baddeleyite (ZrO₂), substitutional Cr impurity at the Zr site (Cr_Zr), charge state -1, total spin 3/2, approximate point group C1 by PBEsol on HSE06 geometries → total spin population on the Cr atoms 2.81 electrons, total spin population on the O atoms 0.14 electrons, total spin population on the Zr atoms 0.06 electrons
N₂ interstitial in amorphous Ga-Zn oxide with a cation ratio of Ga:Zn = 1:5, mean across sites adjacent to voids by HISS + transition-state theory with r2SCAN prefactors (remark: a learned potential made the glass; not checked against measurements; a lower hop is often missed; one hop doesn't show how mobile it is) → log10 of the lowest-barrier hop rate per second for N₂ migration, charge 0, at 100 °C -9.0, log10 of the lowest-barrier hop rate per second for N₂ migration, charge 0, at 250 °C -2.7, log10 of the lowest-barrier hop rate per second for N₂ migration, charge 0, at 400 °C 0.8
HfZrO4 (space group Pc), La on Hf's site next to a vacancy of O, polar orthorhombic phase, Hf and Zr in alternate (001) planes, charge 0, spin 1/2, on the O site with 2 Hf and 1 Zr at a mean 2.11 Å, about C1 symmetry, nucleus: Zr with 6 O at 2.04 to 2.23 Å, with the most spin by hybrid DFT (HSE06) (remark: the isotropic part lacks core polarization) → ⁹¹Zr dipolar hyperfine term T (A∥ = a_iso + 2T) -14.8 MHz
a-InGaO (In:Ga = 3:1), O atom (bonded to 3 In and 1 Ga; 3.26 Å from the defect) at interstitial H (charge +1; as a hydroxyl; nearest metals In at 2.4 Å, In at 2.6 Å, In at 2.6 Å, In at 2.8 Å and In at 2.9 Å) by DFT (r2SCAN) (remark: not checked against measurements; a learned potential made the glass; without the cell's charged background, about 0.2 eV higher per unit of positive charge; with the core hole its sign may differ) → initial-state O 1s core-level binding energy shift relative to the O average in the defect-free film -0.21 eV, change in the atom's initial-state O 1s binding energy on introducing the defect 0.01 eV
bare Re(0001), ordered monolayer of the phosphonic acid C6H7O3P (R-PO(OH)2 → RPO3H* + ½ H2, R = phenyl), 3.81 molecules per nm², 2 per cell by optB88-vdW on rev-vdW-DF2 geometries (remark: this kind of calculation missed its lab check; such changes were mostly too negative; noisy by about 0.05 eV) → ΔWF upon coating -2.59 eV
gaseous H2Se, name: hydrogen selenide by binary-encounter-Bethe (BEB) theory on G0W0 levels//ωB97X-D3(BJ) (remark: not checked against measurements) → σ_ion (total, electron impact, 70 eV) 5.27 Å², σ_ion (total, electron impact, 100 eV) 4.85 Å², σ_ion (total, electron impact, 200 eV) 3.54 Å², σ_ion (total, electron impact, 500 eV) 1.95 Å², σ_ion (total, electron impact, 1000 eV) 1.15 Å²
dissociation of adsorbed CH₃C(CH₂)(CH₃)NH₂ into adsorbed CH₃C(CH₂)₂NH₂ and H on Pt(111) by rev-vdW-DF2 (remark: this method missed its lab check) → transition-state energy relative to the adsorbed reactant 0.68 eV
Pt(111)/w-AlN(0001)/Pt(111) capacitor in short circuit, 8 cation planes thick, fcc Pt strained to fit the film, abrupt single-domain model, with 1/3 N removed for each outermost cation at its top interface, polarized away from the top interface by r2SCAN+rVV10 (remark: not checked against measurements; an electrode reconstructed; an electrode reconstructed in the reference capacitor; includes any change in the interface's reconstruction) → energy change from the stoichiometric interface (relative to N2 at 0 K, uncorrected) 1.80 eV per N removed
V_O near the amorphous-Al₂O₃/ZnO(112̄0) interface, 0.6 Å from interface 2 on the ZnO side, at a site with 1 Al and 3 Zn nearest neighbours by HISS (remark: one site in one model; a metastable level in HSE06; the same calculation in HSE06 missed its lab check) → trap energy E_T − E_V for the +2/+1 transition, with respect to the ZnO valence band 3.35 eV, trap energy E_T − E_V for the +1/0 transition, with respect to the ZnO valence band 2.96 eV
the reaction Mo((CH3)3CN)2(N(CH3)2)2* → Mo(CH3C(CH2)(CH3)N)((CH3)3CN)(N(CH3)2)2* + H* on Si-terminated Mo3Si(110) by rev-vdW-DF2 (remark: this method puts whole depositions too far uphill) → ΔE_rxn (species adsorbed separately) 0.00 eV
SiH₂I₂* → SiHI₂* + H* on Ru/Si-terminated RuSi(110) (CsCl-type) with 7.2 Cl per nm² already adsorbed, slab cell with a surface area of 0.97 nm² by r2SCAN+rVV10//rev-vdW-DF2 (remark: the same calculation in rev-vdW-DF2 missed its lab check on clean surfaces' barriers; the surface itself rearranges; the layer rearranges into a higher form than its reference, and a lower one may exist; any barrier to entering the layer is left out) → transition-state energy relative to the gas-phase reactant 0.19 eV
α-quartz GeO₂, Pd diffusing interstitially, path: the lowest for long-range travel along one line, charge +2 by hybrid DFT (HSE06) (remark: a rival form or path lies close; not checked against measurements) → migration volume (positive if pressure raises the barrier) 3.7 Å3, strain derivative of the migration barrier for biaxial strain in the (001) plane (tensile positive) 14 meV/%, lower limit over orientations of the slope of hopping barrier versus tensile strain, uniaxial loading along [100] -8 meV/%, max. dE_m/dε over orientations (uniaxial stress ∥ [100], tensile ε > 0) 17 meV/%
interstitial C near SiO₂ on the (0001)/(000-1) faces of 4H-SiC, model 3, 4.9 Å into the amorphous SiO₂ from interface 1, the Si face, (0001), of 4H-SiC against SiO₂, bonded to 1 O + 1 Si at charge +2, bonded to 1 O + 2 Si at charge -1 by DFT (r2SCAN) (remark: one site in one model; includes a wider rearrangement of the stack; the defect moves or rebonds away from this site; not converged with the cell's size; its depth differs with its charge; the same calculation in HSE06 missed its lab check) → effective correlation energy U_eff at charge state +1 -0.23 eV
the reaction CHCHC* → CHC* + CH* on Si-terminated Mo5Si3(110) by r2SCAN+rVV10//rev-vdW-DF2 (remark: not checked against measurements) → ΔE_rxn (species adsorbed separately) 0.10 eV
Ge (space group Fd-3m), Ni on Ge's site at the perfect screw dislocation, Burgers vector 1/2⟨110⟩, line along ⟨110⟩, core structure: glide set, reconstructed with a double period, one defect per 16.1 Å of line by HSE06 on r2SCAN geometries (remark: the same calculation in r2SCAN missed its lab check in Si; an electronic state is unsure) → E_b to the dislocation (E_b > 0 attractive), E_F − E_VBM = 0.17 eV 1.22 eV, E_b to the dislocation (E_b > 0 attractive), E_F − E_VBM = 0.42 eV 1.07 eV
reaction AlH(CH3)2* → Al(CH3)2* + H* on Al-terminated γ-TiAl(110) precovered with 8.8 Cl per nm², slab cell with a surface area of 1.37 nm² by harmonic transition-state theory on RPBE//rev-vdW-DF2 (remark: the surface itself rearranges; the layer rearranges into a lower form than its reference; it may split as it lands; the layer has a lower arrangement that the search missed; counts from the reactant's rearranged layer; the top may be too high, as its layer is in a higher form than the reactant's; the search may have missed a lower arrangement of the layer; may include a further rebuilding of the surface; the layer is metastable) → decadic logarithm of the forward rate coefficient in s⁻¹ at 200 °C 6.8, decadic logarithm of the forward rate coefficient in s⁻¹ at 300 °C 7.8, decadic logarithm of the forward rate coefficient in s⁻¹ at 400 °C 8.6
layered hexagonal AlN co-doped with 8.33 cat% Ca and 8.33 cat% Zr, held flat, -3% biaxial strain relative to the wurtzite phase's (0001) plane, one Al₄₀Ca₄Zr₄N₄₈ SQS cell by r2SCAN+rVV10 → effective coordination number of aluminum 3.4, average bond distance of Al to its bonded neighbors 1.797 Å, effective coordination number of calcium 3.9, average bond distance of Ca to its bonded neighbors 2.160 Å, effective coordination number of zirconium 3.9, average bond distance of Zr to its bonded neighbors 2.025 Å
bare Ti(0001), surface Ti atom (bonded to H and 9 Ti, and to 2 O and C of the adsorbate; 0.5 Å above the adsorbate-free surface's top heavy atom) beside reacted acetylacetone (enol) (split into C5H7O (on Ti), O (on Ti) and H (on Ti)), coverage 0.84 per nm² by PBEsol ΔSCF on r2SCAN+rVV10 geometries (remark: its lab check passed, but had no case like this; other products may be lower) → binding energy of the Ti 2p3/2 photoemission line (zero at the Fermi level, calibrated using one measured line) 454.23 eV, XPS chemical shift of Ti 2p3/2 from the substrate component 0.49 eV
zinc-blende GaAs (space group F-43m), Si on As's site next to a vacancy of As, net spin 1 μB at charge -1 and 0 μB at charge -2, in a metastable form at charge -1 by HISS (remark: one charge is never the lowest (negative U); the pair isn't bound at some charges; such values missed their lab check) → E_rel (q = -1, from the q = -2 geometry) 0.74 eV, E_rel (q = -2, from the q = -1 geometry) 0.55 eV
MFM capacitor at 0 V (ferroelectric: Pca21 Hf₀.₅Zr₀.₅O₂ (111), both electrodes: Pt (111)), 6 cation planes thick, ordered alloy, fcc Pt strained to fit the film, abrupt single-domain model, polarization counted from cubic fluorite, polarized from bottom to top, with one O vacancy just above cation plane 1 from the bottom (by its place in the cubic fluorite), on a site that is threefold in the bulk, one per 45 Å², neutral cell, planes counted from the interface that the polarization points away from by r2SCAN+rVV10 (remark: not checked against measurements; an electrode reconstructed; the vacancy moved to another sort of site, and these values are for that one) → polar cation–anion off-centring along the film normal in cation layer 1 0.09 Å, polar cation–anion off-centring along the film normal in cation layer 2 0.17 Å, polar cation–anion off-centring along the film normal in cation layer 3 0.18 Å, polar cation–anion off-centring along the film normal in cation layer 4 0.18 Å, polar cation–anion off-centring along the film normal in cation layer 5 0.18 Å, polar cation–anion off-centring along the film normal in cation layer 6 0.24 Å
O_i near the a-HfO₂/a-InGaZnO₄ interface, 3.8 Å into amorphous HfO₂ from interface 1, bonded to 3 Hf at charge +2 and to 1 Ga + 2 Hf + 1 In at charge -2 by hybrid DFT (HSE06) (remark: one site in one model; the defect moves or rebonds away from this site; not converged with the cell's size; this method missed its lab check; includes rebonding) → configuration-coordinate difference ΔQ between the +2 and 0 charge states 21.5 amu^½ Å
β-Si₃N₄, Ir in an interstitial position (Irᵢ), charge +3, atom: Si with 4 N at 1.69 to 1.80 Å, 2.8 Å from the defect by DFT (r2SCAN) → ground-state partial charge on silicon from Bader analysis 3.07 e, Si Bader charge variation ΔQ with respect to the perfect lattice -0.01 e
an O vacancy near the interface of orthorhombic HfO2(100) on amorphous SiO2, 5.0 Å into the amorphous SiO2 from interface 1, total charge 0, reaction: Si-Si + H2O → Si-OH + H-Si by RPBE (remark: one path at one site in one model; may include a change elsewhere in the stack; the products have a lower arrangement; the start differs between HSE06 and r2SCAN; not checked against measurements) → total-energy change from initial to final state -1.01 eV
an extra Sb atom in amorphous AlN, charge +1, mean over cells by DFT (r2SCAN) (remark: a learned potential made the glass) → Bader atomic charge of Sb at the migration starting point 0.30 e, M_tot at the migration IS 0.0 Bohr magnetons, nearest-neighbor distance of Sb in the initial state of migration 2.12 Å, elastic strain energy of the glass network at the start of migration 3.40 eV